Simulation summary

Cd3PbSn2S6 (Pm)
functional: DFT (LDA)
remark: doubtful: it includes the strain energy of another functional's geometry
energy of mixing ΔE_mix (reference states: Pb2SnS3 and Cd2SnS3, both in space group Pmmn): 13.13 meV/atom

orthorhombic CdPbSnS3 (No. 31)
functional: DFT (LDA)
remark: doubtful: it includes the strain energy of another functional's geometry
energy of mixing ΔE_mix (reference states: Pb2SnS3 and Cd2SnS3, both in space group Pmmn): 7.099 meV/atom